Calculations on a C atom (bonded to 2 H, N and C) of gaseous butylamine (BuNH2) (in the isolated-molecule limit) with HSE06 ΔSCF on r2SCAN+rVV10 geometries yield an E_B(C 1s) (E_vac = 0, calibrated to one experimental line) of 291.29 eV and a C 1s core-level shift with respect to C bound to 4 H atoms in gaseous CH₄ of 0.45 eV.
With PBE0-D3(BJ), we obtain for gaseous Al(EtCp)3 a shortest centre–ligand Al–C bond length of 2.030 Å, a maximum Al-C distance between the central atom and its ligands of 3.359 Å, an intrinsic atomic orbital charge on the central Al of 1.14 e and a net Bader charge on the Al center of 2.29 e.
With HSE06 on r2SCAN geometries, we obtain for a Zn atom (bonded to 4 O at 1.92 to 2.00 Å) in amorphous mixed oxide of indium, gallium and zinc in the atomic proportions 3:1:2 (pristine, quenched model 4) (remark: such values missed their lab check; a learned potential made the glass) a ⁶⁷Zn quadrupolar coupling constant C_Q of 13.1 MHz.
Calculations on CH3CH adsorbed on Si-terminated C54-TiSi2(111) with RPBE//rev-vdW-DF2 (remark: the same calculation in rev-vdW-DF2 missed its lab check) yield a formation energy w.r.t. CH₄(g) + H₂(g) of 2.21 eV.
With rev-vdW-DF2, we obtain for the reaction H2O* + Cl* → HCl* + OH* on Mo/Si-terminated tetragonal MoSi2(110) an oxygen-hydrogen distance in the activated complex (bond being broken) of 3.42 Å, a length of the forming H-Cl bond in the transition state of 1.30 Å, a ν‡ (magnitude of the imaginary frequency, fixed slab) of 137 1/cm, a net Bader charge on the adsorbate in the activated complex of -0.80 e and a ZPE difference between transition state and initial state of -0.09 eV.
Calculations on an adatom of O on free-standing monolayer 1T-SnSe2 with dielectric-dependent range-separated hybrid r2SCAN (remark: the same atoms are lower as another defect; one charge is never the lowest in HSE06 (negative U); such values missed their lab check) yield an E(2+/+) - E_VBM of 0.52 eV, an E_CBM - E(2+/+) of 1.84 eV and a vacuum-referenced (+2/+1) charge transition level of -6.53 eV.
With harmonic transition-state theory on r2SCAN+rVV10//rev-vdW-DF2, we obtain for the reaction AlH(CH3)F* → AlH(CH3)* + F* on Al/Rh-terminated RhAl(110) (remark: the same calculation in rev-vdW-DF2 missed its lab check on barriers; a bond is so stretched that an adsorbate may be little more than its pieces; the saddle has no imaginary mode on a rigid slab) a log10 of the reverse rate constant in s⁻¹ at 300 °C, per site at unit coverages of 10.3.
With PBEsol ΔSCF on r2SCAN+rVV10 geometries, we obtain for a C atom (in C6H18HfN3; bonded to 2 H, N and C; one of 2 alike) of the adsorbed product of the step N-Hf(NEtMe)3* + NH3 → N-Hf(NH2)(NEtMe)2* + HNEtMe (earlier: Hf(NEtMe)4 binds at N-H and loses NEtMe as HNEtMe) on β-Si₃N₄(0001) slab terminated by 6.0 NH₂ and 6.0 NH per square nanometer of surface (adsorbed at a surface density of 0.67 × 10¹⁴ per cm²) (remark: not checked against measurements; the product may have lower forms) a C 1s XPS peak shift in binding energy, referenced to C with bonds to 2 H, N and C in Hf(NEtMe)4 vapour of -1.64 eV.
Calculations on the gas-phase dissociative ionization e⁻ + BMe(NMe3) → B(NMe3) + CH3⁺ + 2 e⁻ with B2GP-PLYP-D3(BJ)//ωB97X-D3(BJ) (remark: not checked against measurements) yield a thermochemical threshold at 0 K of 13.25 eV.
Calculations on the Ir(CH₂CHCH₂)₃* + O* → Ir(CH₂CHCH₂)₂* + CH₂CH(CH₂)O* step on the (111) surface of Ir with harmonic transition-state theory on optB88-vdW//rev-vdW-DF2 (remark: the same calculation in rev-vdW-DF2 missed its lab check on barriers; only an estimate, as no saddle converged) yield a log10(k_f/s⁻¹) at 200 °C, per site at unit coverages of 6.9, a log10(k_f/s⁻¹) at 300 °C, per site at unit coverages of 7.8, a log10(k_f/s⁻¹) at 400 °C, per site at unit coverages of 8.4 and a log10 of the reverse rate constant in s⁻¹ at 300 °C, per site at unit coverages of -14.0.
With ωB97X-D3(BJ), we obtain for gaseous InHEt2⁻ (doublet, anion of: diethylhydridoindium) a center-to-ligand In-H separation of 1.803 Å, a center-to-ligand In-C separation of 2.229 Å, a C-In-C bond angle of 107 °, a smallest ∠(C–In–H) of 109 ° and a ∠(C–In–H)_max of 111 °.
Calculations on tungsten on the zirconium site (W_Zr) in monoclinic ZrO₂ (spin magnetic moments of 0 and 1 μB in charge states +2 and +1, respectively) with HSE06 (remark: such barriers missed their lab check, and real ones can be far lower) yield a classical electron-capture energy barrier from the crossing of the configuration-coordinate curves, initial charge +2 of 0.56 eV and a nonradiative electron capture barrier in the Marcus approximation, charge state +2 before capture of 0.56 eV.
Calculations on the reaction [C2H3O2]* + MoOF4 → F* + [C2H3O2]MoOF3* at a full inhibitor layer of acetic acid (bound by AcOH → C2H3O2* + ½ H2; 7.4 per nm²) on pristine W(110) (A = 1.48 nm² per cell) with optB88-vdW//r2SCAN+rVV10 (remark: not checked against measurements) yield an E(adsorbed products) − E(separated reactants) of 0.13 eV.
With HSE06 on r2SCAN geometries, we obtain for a Zn atom (bonded to 4 O; 2.69 Å from the defect) at interstitial H (charge -1; as a hydroxyl; nearest metals In at 2.6 Å, Zn at 2.6 Å, In at 2.6 Å, Zn at 2.7 Å and In at 2.9 Å) in In-Zn-O in the amorphous phase (In:Zn at. ratio 1:1) (remark: such values missed their lab check; a learned potential made the glass; it may ionize in a larger cell; metals trap two of the electrons, and in HSE06 such forms are almost never as stable as charge +1) a ⁶⁷Zn quadrupolar coupling constant C_Q of 24.1 MHz.
With LAK on r2SCAN geometries, we obtain for an O atom (bonded to 1 In, 1 Ga and 2 Zn; 3.02 Å from the defect) at an O vacancy (charge 0; the missing O was bonded to 1 In and 3 Zn; nearest metals In at 1.6 Å, Zn at 1.8 Å, Zn at 2.2 Å, Zn at 2.6 Å and In at 3.2 Å) in amorphous form of InGaZnO₄ (remark: such values missed their lab check; a learned potential made the glass; the sign means little, as η is near 1) a nuclear quadrupole coupling constant C_Q of ¹⁷O of 2.43 MHz.
With LAK + Boltzmann transport with a constant mean free path, we obtain for CaNi₄Sn₂ (space group I4/mcm) (after r2SCAN structural relaxation) (remark: not checked against measurements) an orbital contribution to the transverse MR ratio (3-axis avg., B·λ = 100 T·nm) of 3.4 %, an orbital contribution to the transverse MR ratio (3-axis avg., B·λ = 1000 T·nm) of 55 %, a relative resistivity change from orbital motion in a longitudinal magnetic field, averaged over three axes at Bℓ = 100 T nm of 1.6 % and a relative resistivity change from orbital motion in a longitudinal magnetic field, averaged over three axes at Bℓ = 1000 T nm of 25 %.